Simulation summary

r2SCAN shifted to the HSE06 gap predicts that Ag5 F8 Sc1 in C2 has a direct absorption edge (α = 1 μm⁻¹) of 3.25 eV, a calculated blueshift of the absorption onset from the bandgap of 0.45 eV, a direct absorption edge (α = 10 μm⁻¹) of 5.40 eV, an absorption coefficient at 589 nm from direct transitions of 0.00 per μm and an ideal PCE at 0.5 μm absorber thickness (direct transitions only) of 2.8 %.
r2SCAN shifted to the HSE06 gap predicts that B3 H12 N2 Rb1 in P21/c has a direct absorption edge (α = 1 μm⁻¹) of 7.61 eV, a calculated blueshift of the absorption onset from the bandgap of 0.10 eV, a direct absorption edge (α = 10 μm⁻¹) of 7.94 eV, an absorption coefficient at 589 nm from direct transitions of 0.00 per μm and an ideal PCE at 0.5 μm absorber thickness (direct transitions only) of 0.0 %.
r2SCAN+U shifted to the HSE06 gap gives Mn(AsF6)2 in I-42d a direct absorption edge (α = 1 μm⁻¹) of 6.49 eV, a calculated blueshift of the absorption onset from the bandgap of 0.54 eV, a direct absorption edge (α = 10 μm⁻¹) of 6.97 eV, an absorption coefficient at 589 nm from direct transitions of 0.00 per μm and an ideal PCE at 0.5 μm absorber thickness (direct transitions only) of 0.0 %.
r2SCAN shifted to the HSE06 gap gives O9 Sc4 Sr3 in R3 a direct absorption edge (α = 1 μm⁻¹) of 5.19 eV, a calculated blueshift of the absorption onset from the bandgap of 0.12 eV, a direct absorption edge (α = 10 μm⁻¹) of 5.35 eV, an absorption coefficient at 589 nm from direct transitions of 0.00 per μm and an ideal PCE at 0.5 μm absorber thickness (direct transitions only) of 0.0 %.
r2SCAN+rVV10 shifted to the HSE06 gap gives Be2(BO3)(OH)·H2O in P1 a direct absorption edge (α = 1 μm⁻¹) of 7.77 eV, a calculated blueshift of the absorption onset from the bandgap of 0.28 eV, a direct absorption edge (α = 10 μm⁻¹) of 8.86 eV, an absorption coefficient at 589 nm from direct transitions of 0.00 per μm and an ideal PCE at 0.5 μm absorber thickness (direct transitions only) of 0.0 %.
r2SCAN+U shifted to the HSE06 gap gives Cs2 F12 K1 V3 in P-1 a direct absorption edge (α = 1 μm⁻¹) of 3.34 eV, a calculated blueshift of the absorption onset from the bandgap of 0.00 eV, a direct absorption edge (α = 10 μm⁻¹) of 3.49 eV, an absorption coefficient at 589 nm from direct transitions of 0.00 per μm and an ideal PCE at 0.5 μm absorber thickness (direct transitions only) of 1.5 %.
r2SCAN+rVV10 shifted to the HSE06 gap predicts that C18H14ClP in P-1 has a direct absorption edge (α = 1 μm⁻¹) of 4.20 eV, a calculated blueshift of the absorption onset from the bandgap of 0.03 eV, a direct absorption edge (α = 10 μm⁻¹) of 4.26 eV, an absorption coefficient at 589 nm from direct transitions of 0.00 per μm and an ideal PCE at 0.5 μm absorber thickness (direct transitions only) of 0.0 %.
r2SCAN+rVV10 shifted to the HSE06 gap gives C14H22Cd2N6O12 in P-1 a direct absorption edge (α = 1 μm⁻¹) of 5.79 eV, a calculated blueshift of the absorption onset from the bandgap of 1.13 eV, a direct absorption edge (α = 10 μm⁻¹) of 6.08 eV, an absorption coefficient at 589 nm from direct transitions of 0.00 per μm and an ideal PCE at 0.5 μm absorber thickness (direct transitions only) of 0.0 %.
r2SCAN shifted to the HSE06 gap with spin–orbit coupling predicts that SrPbF4 in P4/mmm has a direct absorption edge (α = 1 μm⁻¹) of 6.08 eV, a calculated blueshift of the absorption onset from the bandgap of 0.83 eV, a direct absorption edge (α = 10 μm⁻¹) of 6.12 eV, an absorption coefficient at 589 nm from direct transitions of 0.00 per μm and an ideal PCE at 0.5 μm absorber thickness (direct transitions only) of 0.0 %.
r2SCAN shifted to the HSE06 gap gives high-pressure clinoenstatite (MgSiO3) in C2/c a direct absorption edge (α = 1 μm⁻¹) of 6.94 eV, a calculated blueshift of the absorption onset from the bandgap of 0.30 eV, a direct absorption edge (α = 10 μm⁻¹) of 8.19 eV, an absorption coefficient at 589 nm from direct transitions of 0.00 per μm and an ideal PCE at 0.5 μm absorber thickness (direct transitions only) of 0.0 %.
r2SCAN shifted to the HSE06 gap gives Er1 O8 Rb1 S2 in P-3 (remark: 4f levels left out) a direct absorption edge (α = 1 μm⁻¹) of 8.06 eV, a calculated blueshift of the absorption onset from the bandgap of 0.39 eV, a direct absorption edge (α = 10 μm⁻¹) of 8.14 eV, an absorption coefficient at 589 nm from direct transitions of 0.00 per μm and an ideal PCE at 0.5 μm absorber thickness (direct transitions only) of 0.0 %.
r2SCAN shifted to the HSE06 gap predicts that Hf1 O6 Pu1 Sr2 in C2/m has a direct absorption edge (α = 1 μm⁻¹) of 3.52 eV, a calculated blueshift of the absorption onset from the bandgap of 0.03 eV, a direct absorption edge (α = 10 μm⁻¹) of 5.99 eV, an absorption coefficient at 589 nm from direct transitions of 0.00 per μm and an ideal PCE at 0.5 μm absorber thickness (direct transitions only) of 1.1 %.
r2SCAN shifted to the HSE06 gap gives K2 Li4 O6 U1 in P-3m1 a direct absorption edge (α = 1 μm⁻¹) of 5.17 eV, a calculated blueshift of the absorption onset from the bandgap of 1.16 eV, a direct absorption edge (α = 10 μm⁻¹) of 5.34 eV, an absorption coefficient at 589 nm from direct transitions of 0.00 per μm and an ideal PCE at 0.5 μm absorber thickness (direct transitions only) of 0.0 %.
r2SCAN shifted to the HSE06 gap gives KLuBeF6 in P21/m a direct absorption edge (α = 1 μm⁻¹) of 10.27 eV, a calculated blueshift of the absorption onset from the bandgap of 0.46 eV, a direct absorption edge (α = 10 μm⁻¹) of 10.96 eV, an absorption coefficient at 589 nm from direct transitions of 0.00 per μm and an ideal PCE at 0.5 μm absorber thickness (direct transitions only) of 0.0 %.
r2SCAN+rVV10 shifted to the HSE06 gap predicts that C15H16F3NO4 in P-1 has a direct absorption edge (α = 1 μm⁻¹) of 3.49 eV, a calculated blueshift of the absorption onset from the bandgap of 0.06 eV, a direct absorption edge (α = 10 μm⁻¹) of 3.71 eV, an absorption coefficient at 589 nm from direct transitions of 0.00 per μm and an ideal PCE at 0.5 μm absorber thickness (direct transitions only) of 1.3 %.
r2SCAN shifted to the HSE06 gap gives Ba1 F8 K2 Pu1 in I-4m2 a direct absorption edge (α = 1 μm⁻¹) of 6.07 eV, a calculated blueshift of the absorption onset from the bandgap of 2.14 eV, a direct absorption edge (α = 10 μm⁻¹) of 6.17 eV, an absorption coefficient at 589 nm from direct transitions of 0.00 per μm and an ideal PCE at 0.5 μm absorber thickness (direct transitions only) of 0.0 %.
r2SCAN+rVV10 shifted to the HSE06 gap predicts that C12H12CdN12 in P-1 has a direct absorption edge (α = 1 μm⁻¹) of 5.78 eV, a calculated blueshift of the absorption onset from the bandgap of 0.07 eV, a direct absorption edge (α = 10 μm⁻¹) of 6.46 eV, an absorption coefficient at 589 nm from direct transitions of 0.00 per μm and an ideal PCE at 0.5 μm absorber thickness (direct transitions only) of 0.0 %.
r2SCAN shifted to the HSE06 gap predicts that As1 K1 O4 Rb2 in I-42m has a direct absorption edge (α = 1 μm⁻¹) of 5.63 eV, a calculated blueshift of the absorption onset from the bandgap of 0.85 eV, a direct absorption edge (α = 10 μm⁻¹) of 6.18 eV, an absorption coefficient at 589 nm from direct transitions of 0.00 per μm and an ideal PCE at 0.5 μm absorber thickness (direct transitions only) of 0.0 %.
r2SCAN+U shifted to the HSE06 gap gives Na2CoHfF8 in Cmmm a direct absorption edge (α = 1 μm⁻¹) of 6.98 eV, a calculated blueshift of the absorption onset from the bandgap of 1.94 eV, a direct absorption edge (α = 10 μm⁻¹) of 7.23 eV, an absorption coefficient at 589 nm from direct transitions of 0.00 per μm and an ideal PCE at 0.5 μm absorber thickness (direct transitions only) of 0.0 %.
r2SCAN shifted to the HSE06 gap gives K1 O4 P1 Sr1 in Pnma a direct absorption edge (α = 1 μm⁻¹) of 7.71 eV, a calculated blueshift of the absorption onset from the bandgap of 0.61 eV, a direct absorption edge (α = 10 μm⁻¹) of 8.63 eV, an absorption coefficient at 589 nm from direct transitions of 0.00 per μm and an ideal PCE at 0.5 μm absorber thickness (direct transitions only) of 0.0 %.
r2SCAN+rVV10 shifted to the HSE06 gap predicts that Br3 Cs1 Rb2 in P-3m1 has a direct absorption edge (α = 1 μm⁻¹) of 5.54 eV, a calculated blueshift of the absorption onset from the bandgap of 0.02 eV, a direct absorption edge (α = 10 μm⁻¹) of 6.37 eV, an absorption coefficient at 589 nm from direct transitions of 0.00 per μm and an ideal PCE at 0.5 μm absorber thickness (direct transitions only) of 0.0 %.
r2SCAN shifted to the HSE06 gap gives F6 Fr2 Th1 in Immm a direct absorption edge (α = 1 μm⁻¹) of 8.45 eV, a calculated blueshift of the absorption onset from the bandgap of 0.52 eV, a direct absorption edge (α = 10 μm⁻¹) of 9.06 eV, an absorption coefficient at 589 nm from direct transitions of 0.00 per μm and an ideal PCE at 0.5 μm absorber thickness (direct transitions only) of 0.0 %.
r2SCAN shifted to the HSE06 gap gives Ca1 O6 Sb1 Ta1 in P-31c a direct absorption edge (α = 1 μm⁻¹) of 5.24 eV, a calculated blueshift of the absorption onset from the bandgap of 0.36 eV, a direct absorption edge (α = 10 μm⁻¹) of 5.60 eV, an absorption coefficient at 589 nm from direct transitions of 0.00 per μm and an ideal PCE at 0.5 μm absorber thickness (direct transitions only) of 0.0 %.
r2SCAN shifted to the HSE06 gap with spin–orbit coupling gives Br8 K1 La1 Pb2 in P2/m a direct absorption edge (α = 1 μm⁻¹) of 3.59 eV, a calculated blueshift of the absorption onset from the bandgap of 0.31 eV, a direct absorption edge (α = 10 μm⁻¹) of 3.78 eV, an absorption coefficient at 589 nm from direct transitions of 0.00 per μm and an ideal PCE at 0.5 μm absorber thickness (direct transitions only) of 1.0 %.
r2SCAN shifted to the HSE06 gap gives As2 O8 Ta1 Tl1 in P-3m1 a direct absorption edge (α = 1 μm⁻¹) of 5.00 eV, a calculated blueshift of the absorption onset from the bandgap of 0.42 eV, a direct absorption edge (α = 10 μm⁻¹) of 5.49 eV, an absorption coefficient at 589 nm from direct transitions of 0.00 per μm and an ideal PCE at 0.5 μm absorber thickness (direct transitions only) of 0.0 %.
r2SCAN+rVV10 shifted to the HSE06 gap predicts that Cl6 In2 La1 Na1 in R3 has a direct absorption edge (α = 1 μm⁻¹) of 4.40 eV, a calculated blueshift of the absorption onset from the bandgap of 0.02 eV, a direct absorption edge (α = 10 μm⁻¹) of 4.45 eV, an absorption coefficient at 589 nm from direct transitions of 0.00 per μm and an ideal PCE at 0.5 μm absorber thickness (direct transitions only) of 0.0 %.
r2SCAN+rVV10 shifted to the HSE06 gap gives C14H15IO4S in P-1 a direct absorption edge (α = 1 μm⁻¹) of 4.48 eV, a calculated blueshift of the absorption onset from the bandgap of 0.11 eV, a direct absorption edge (α = 10 μm⁻¹) of 4.51 eV, an absorption coefficient at 589 nm from direct transitions of 0.00 per μm and an ideal PCE at 0.5 μm absorber thickness (direct transitions only) of 0.0 %.
r2SCAN shifted to the HSE06 gap gives Ag2 Ba1 Nb2 O7 in Imm2 a direct absorption edge (α = 1 μm⁻¹) of 3.16 eV, a calculated blueshift of the absorption onset from the bandgap of 0.24 eV, a direct absorption edge (α = 10 μm⁻¹) of 4.14 eV, an absorption coefficient at 589 nm from direct transitions of 0.00 per μm and an ideal PCE at 0.5 μm absorber thickness (direct transitions only) of 3.7 %.
r2SCAN+rVV10 shifted to the HSE06 gap gives C8H11FeO5 in P21/m a direct absorption edge (α = 1 μm⁻¹) of 3.65 eV, a calculated blueshift of the absorption onset from the bandgap of 0.02 eV, a direct absorption edge (α = 10 μm⁻¹) of 3.91 eV, an absorption coefficient at 589 nm from direct transitions of 0.00 per μm and an ideal PCE at 0.5 μm absorber thickness (direct transitions only) of 0.7 %.
r2SCAN shifted to the HSE06 gap gives K2 O7 Te1 U1 in P21/c a direct absorption edge (α = 1 μm⁻¹) of 4.21 eV, a calculated blueshift of the absorption onset from the bandgap of 0.32 eV, a direct absorption edge (α = 10 μm⁻¹) of 4.56 eV, an absorption coefficient at 589 nm from direct transitions of 0.00 per μm and an ideal PCE at 0.5 μm absorber thickness (direct transitions only) of 0.0 %.
r2SCAN+rVV10 shifted to the HSE06 gap gives C10H17ON in P1 a direct absorption edge (α = 1 μm⁻¹) of 7.01 eV, a calculated blueshift of the absorption onset from the bandgap of 0.06 eV, a direct absorption edge (α = 10 μm⁻¹) of 8.14 eV, an absorption coefficient at 589 nm from direct transitions of 0.00 per μm and an ideal PCE at 0.5 μm absorber thickness (direct transitions only) of 0.0 %.
r2SCAN shifted to the HSE06 gap predicts that Ba2 Ca1 N6 Re2 in C2/m has a direct absorption edge (α = 1 μm⁻¹) of 3.11 eV, a calculated blueshift of the absorption onset from the bandgap of 0.26 eV, a direct absorption edge (α = 10 μm⁻¹) of 3.75 eV, an absorption coefficient at 589 nm from direct transitions of 0.00 per μm and an ideal PCE at 0.5 μm absorber thickness (direct transitions only) of 3.1 %.